DFT results

HISS gives substitutional Zn on an Al site near the amorphous Al2O3/amorphous InGaZn4O7 interface (within a-Al2O3, 0.9 Å beyond interface 2, first shell of 5 O) (remark: one site in one model; involves a charge at which the stack's own anions bond to each other; not converged with the cell's size; the same calculation in HSE06 missed its lab check) a +1/0 CTL referenced to the VBM of amorphous InGaZn4O7 of 1.22 eV.

ωB97M-V/SMD//B3LYP-D4 gives the reaction of Sc(OH)F(H2O)–NHSc(OH)2(H2O) (model compound for ScN) with HF and the H3O⁺ ion that cleaves the Sc–N linkage in water (3 extra explicit H2O, [preassociated etchant] = 1 M, via initial coordination of the entering group to the metal) (remark: this method missed its lab check; includes the metal's uptake of water; the metal may hold too few waters; forms with a further bridge, which can be much lower, were left out) an Eel(reactant complex) − Eel(separated reactants) of -260.2 kJ/mol, a relative electronic energy of TS1 (Sc–F bond forming, separated reactants = 0) of -239.4 kJ/mol, a ΔE_elec (separated reactants → INT, bond intact, new metal-bound group other than H2O) of -294.9 kJ/mol, a ΔE(TS2, Sc–N cleavage + H transfer) vs. separated reactants of -231.8 kJ/mol and a relative electronic energy of the product complex (separated reactants set to zero) of -358.5 kJ/mol.

DFT-HSE06 predicts that a Si atom (bonded to 1 F at 1.60 Å and 3 Si at 2.34 to 2.36 Å; bonded to the added F; 0.8 Å into the Si from the interface) at a Si dangling bond (backed by three Si, a centre of the Pb family) with added F (charge 0; 0.1 Å into the Si from the interface) in a stack of SiO2 on (110) silicon (remark: one small model of the interface) has a ground-state intrinsic atomic orbital (IAO) charge on the silicon atom of 0.54 e.

PBEsol with spin-orbit coupling predicts that a CuInP2S6-type monolayer of CuBiP2Se6 in its polar form (the polar form is taken with its dipole pointing up, doped by two symmetric gates, carriers at 300 K, atoms held fixed, steps are vacuum above minus below, each extrapolated to the plane midway between the outermost atoms) (remark: not checked against measurements) has a potential step ΔV at 10×10¹³ cm⁻² hole doping of 295.1 mV, a potential step ΔV at 3×10¹³ cm⁻² hole doping of 309.0 mV, a potential step ΔV at 1×10¹³ cm⁻² hole doping of 312.1 mV, a potential step at zero carrier density of 313.1 mV, an electrostatic potential jump at a sheet electron density of 1×10¹³ cm⁻² of 308.3 mV and an electrostatic potential jump at a sheet electron density of 3×10¹³ cm⁻² of 304.2 mV.

DFT-r2SCAN predicts that a Ga atom (bonded to 4 O; 3.33 Å from the defect) at an O vacancy (charge 0; the missing O was bonded to 1 In and 2 Ga; nearest metals Ga at 1.5 Å, Ga at 1.7 Å, In at 2.7 Å, Ga at 3.3 Å and Zn at 3.6 Å) in amorphous oxide with a metal composition of In:Ga:Zn = 3:2:1 (remark: not checked against measurements; a learned potential made the glass; with the core hole its sign may differ) has an initial-state Ga 1s core-level binding energy shift relative to the Ga average in the defect-free film of -0.10 eV and a ΔEB(Ga 1s, initial state) with respect to the same site in the defect-free cell of -0.06 eV.

DFT-PBEsol predicts that GaN, layered hexagonal, buckling suppressed by constraint, Gd dopant on 33.3% of cation sites (on a wurtzite-phase (0001) template at 0% epitaxial strain, single quasirandom Ga32Gd16N48 supercell) (remark: not checked against measurements) has a relative energy with respect to the wurtzite film of 330.9 meV per formula unit.

HSE06 on r²SCAN geometries gives an O atom (bonded to 1 In, 1 Ga and 1 Zn; 2.41 Å from the defect) at an O vacancy with one H 2.2 Å away (charge -1; as H on metal; the missing O was bonded to 4 In; the metals nearest to the vacant site are In at 1.8 Å, In at 2.0 Å, In at 2.4 Å, In at 2.6 Å and In at 3.7 Å) in amorphous oxide with a metal composition of In:Ga:Zn = 3:1:1 (remark: such values missed their lab check; a learned potential made the glass; it may ionize in a larger cell; metals trap two of the electrons, and in HSE06 such forms are almost never as stable as charge +1; the sign means little, as η is near 1) a ¹⁷O quadrupole coupling constant (C_Q) of -5.18 MHz.

HSE06 on r²SCAN geometries gives an In atom (bonded to 5 O at 2.02 to 2.28 Å) in amorphous In-Ga oxide (In:Ga = 3:1) (defect-free, quenched sample 8) (remark: such values missed their lab check, which had only other elements; a learned potential made the glass) a QCC C_Q for In-115 of -266 MHz.

DFT-r2SCAN gives an O atom (bonded to 3 Ga; 3.86 Å from the defect) at interstitial H (charge +1; as a hydroxyl; nearest metals In at 2.5 Å, Ga at 2.6 Å, In at 2.6 Å, Ga at 2.8 Å and In at 2.8 Å) in a-In-Ga-O (cation ratio In:Ga = 2:1) (remark: such values missed their lab check; a learned potential made the glass; the sign means little, as η is near 1) a ¹⁷O quadrupole coupling constant (C_Q) of -2.34 MHz and an electric field gradient asymmetry parameter of 0.96.

B2GP-PLYP-D3(BJ)//ωB97X-D3(BJ) gives gaseous La(NCO)3 (name: tris(isocyanato)lanthanum) (remark: not checked against measurements) a vertical IP of 10.72 eV, an IE_ad of 9.71 eV, a vertical electron affinity EA_v of 1.52 eV, an adiabatic electron affinity of 1.64 eV and a negative-ion vertical detachment energy of 1.86 eV.

DFT-r2SCAN predicts that Cu segregated at the Σ5 (310)[001] symmetric tilt grain boundary in bcc Ta (1 solute atom per 1.04 nm²) (remark: not checked against measurements; the host has moments that may be an artifact; the cut leaves faces that lie above the crystal's plain ones) has an E(solute at its most stable site on either fracture surface) − E(solute on a substitutional site in bulk Ta) of -1.32 eV.

DFT-HSE06 predicts that Ta on Ti's site in rutile TiO2 (space group P42/mnm) (charge 0, spin 1/2, about C2v symmetry, nucleus: Ti with 6 O at 1.93 to 2.00 Å, 3.56 Å from the atom with the most spin, mean of 2 alike) (remark: hardly checked against measurements for such a metal; the defect's images may have set the spin's place; much of the isotropic part may be the PAW potential's error; the orbital term is left out, and may be large) has a smallest-magnitude principal value of the ⁴⁷Ti hyperfine tensor of -1.98 MHz, a ⁴⁷Ti hyperfine matrix eigenvalue with the second-largest absolute value of -2.29 MHz, a ⁴⁷Ti hyperfine matrix eigenvalue with the largest absolute value of -3.33 MHz and a core contribution to A_iso(⁴⁷Ti) of 1.05 MHz.

ωB97M-V/SMD//B3LYP-D4 gives Ge–Ge bond oxidation in Ge(GeH3)(OH)F-GeH3 (a germanium cluster model) by H2O2 in aqueous solution (1 M etchant, +3 explicit H2O, multi-step oxidation) (remark: this method missed its lab check; ωB97M-V's barriers for Ge and SiGe are far above those from measured etch rates) a free energy of activation ΔG_act (25 °C, max. rise from reactants or any prior minimum) of 119.1 kJ/mol, a log10 of the Eyring rate constant per bond (s⁻¹) at 25 °C and 1 M etchant of -8.1 and a log k2 (Eyring, per bond, k2 in M⁻¹ s⁻¹, 25 °C, infinite dilution) of -8.1.

RPBE on r²SCAN+rVV10 geometries predicts that a shorted FeCAP made of (001)-oriented Pca21 Hf0.5Zr0.5O2 and (100)-oriented, oxygen-terminated RuO2 electrodes (8 cation planes thick, ordered alloy, rutile RuO2 strained to fit the film, abrupt single-domain model, polarization counted from cubic fluorite, with 1/2 O removed and 1/2 N added for each outermost cation at its top interface, polarized away from the top interface) (remark: not checked against measurements; an electrode reconstructed; sensitive to spin) has a through-thickness electric field in the film (positive along P, negative against it) of -5.0 MV/cm.

optB88-vdW//rev-vdW-DF2 predicts that HfCl4* + SiCl3* → HfCl3* + SiCl4* on Si-terminated HfSi(210), indexed in the b < c < a setting (remark: the same calculation in rev-vdW-DF2 missed its lab check; further bonds break past the saddle; the top lies below the separated reactants or products) has an Ea relative to separately adsorbed reactants of 1.67 eV.

RPBE ΔSCF on r²SCAN+rVV10 geometries predicts that a Ru atom (bonded to 7 C, and to Co of the surface) of intact adsorbed tricarbonyl(1,3-cyclohexadiene)ruthenium on clean Co(0001) (adsorbate coverage of 1.19 per nm²) (remark: not checked against measurements; less sure for a transition metal in a compound) has a core-level Ru 3d5/2 binding-energy shift (relative to Ru bonded to 7 C in gaseous Ru(chd)(CO)3, after adding the adsorbate-free surface's work function) of -1.99 eV.

r²SCAN ΔSCF on r²SCAN+rVV10 geometries gives an O atom (in C5MoO5; bonded to C; one of 2 alike) of reacted Mo(CO)6 (split into C5MoO5 (on Ni) and CO (on Ni)) on clean Ni(111) (adsorbate coverage of 1.20 per nm²) (remark: not checked against measurements; other products may be lower; a charge-transfer final state, so the main line may lie higher) a core-level shift (CLS) of O 1s, after addition of the surface's pre-adsorption work function, with respect to O bound to C in the free hexacarbonylmolybdenum(0) molecule of -2.58 eV and a final-state (screening) part of the O 1s shift (relative to O bonded to C in gaseous hexacarbonylmolybdenum, after adding the adsorbate-free surface's work function) of -2.33 eV.

RPBE//r²SCAN+rVV10 predicts that the etch step (*N)2(*NH)Si(SH) + HF(g) + H2O(g) → (*N)2SiF(SH) + *NH2 + H2O(g) (HF breaking the Si-N back bond (to *NH), with H2O as the proton's relay) on NH2/NH-terminated β-Si3N4(0001) (6.0 NH2/nm², 6.0 NH/nm²) (1.50 nm² surface cell) (remark: r2SCAN+rVV10 missed its lab check on barriers; a higher saddle may lie on the way; a proton is already shared or passed in the adsorbed state; the path runs on past a lower adduct) has an E(TS) − E(adsorbed reactants) of 2.49 eV and an overall Ea (max. rise from any state to a later one, incl. desorption) of 2.49 eV.

PBE0-D4//rev-vdW-DF2 gives solid Nb(C9H18N)4 (C9H18N has SMILES CC(C)(C)C(=[N-])C(C)(C)C) (molecular crystal, space group Pnna, 4 formula units per primitive cell) (remark: the same calculation in rev-vdW-DF2 missed its lab check on differences between like compounds) a static sublimation energy without vibrational contributions of 139.9 kJ/mol, an estimated sublimation enthalpy ΔH_sub at 298 K (static ΔE_sub − 2RT) of 135.0 kJ/mol and a change in D4 dispersion energy on sublimation (static, gas minus crystal) of 170.2 kJ/mol.

r²SCAN+rVV10 gives a lone S ad-atom on Rh(100) (remark: the program warned about an electronic state) a d_min(adatom–Rh) at the saddle point of the lowest-energy hopping path of 2.18 Å, a height above the topmost atom of the clean surface at the saddle point of the lowest-barrier hop of 1.73 Å, a Bader charge at the transition state for the most favourable hop of -0.31 e and an absolute value of the Hirshfeld-projected spin moment on the adatom, easiest-hop TS of 0.00 Bohr magnetons.

RPBE on r²SCAN+rVV10 geometries gives the short-circuited Hf(0001)/Pca2_1-HfO2(001)/Hf(0001) heterostructure (monodomain layer 8 cation planes thick, abrupt junctions, hcp Hf strained to be commensurate with it, P taken as the difference from cubic fluorite) (remark: not checked against measurements; the electrode is strained by up to 5.6%) a through-thickness electric field in the film (positive along P, negative against it) of 3.5 MV/cm.

rev-vdW-DF2 with HSE06 band edges gives hydrogen in an interstitial position in cubic MgZn3Se4 (space group P-43m) (ordered compound, μi set to the pure elements) (remark: a lower state may be missing; not checked against measurements) an energy of defect formation with the Fermi level at the gap centre of 1.18 eV and a stable charge state q at midgap EF of 1 e.

harmonic transition-state theory on optB88-vdW//rev-vdW-DF2 gives the reaction Si2Cl6* → 2 SiCl3* on Si-terminated C54-TiSi2(111) precovered with 3.3 (Cp) per nm² (1.82 nm² cell) (remark: the same calculation in rev-vdW-DF2 missed its lab check on clean surfaces' barriers; only an estimate, as no saddle converged; may be too fast, as any rise to the separated fragments isn't counted) a 200 °C forward rate constant, log10(k/s⁻¹) of -8.6, a 300 °C forward rate constant, log10(k/s⁻¹) of -4.6, a 400 °C forward rate constant, log10(k/s⁻¹) of -1.7 and a base-10 logarithm of the reaction probability per incident gas molecule at 300 °C, if not blocked by the layer of -14.9.

RPBE on rescaled rev-vdW-DF2 geometries predicts that O at a subsurface interstitial site of Si-terminated MnP-structured RhSi(011) (axes b < a < c, weakest-bound atom of a 10.1 O atoms/nm² adlayer (8 per cell), rest left on the surface, most stable site within 2.15 Å below the surface) (remark: the same calculation in rev-vdW-DF2 missed its lab check on pure metals; the layer reconstructs the surface, and other reconstructions may be lower; a whole plane shifted sideways, so it may depend on the slab's size; metastable, as a structure with a displaced host atom lies lower; reference state: metastable, as a structure with a displaced host atom lies over 1 eV lower) has a ΔE relative to on-surface O of 0.55 eV.